DFT results

With r²SCAN+rVV10, we obtain for Sn2Ge2SSe3 (space group Pm) (+3% biaxial strain in the (001) plane, other dimensions held) an E(ε) − E(0) of 11.58 meV per atom and an average in-plane normal stress (+ tensile, − compressive) of 2.302 GPa. Calculations on ordered In0.5Ga2.5BSb4 (space group R3m, #160) (-2% [11-20] uniaxial strain) with PBEsol yield an E(ε) − E(0) of 2.946 meV per atom and an applied uniaxial stress (σ > 0 for tension) of -1.764 GPa.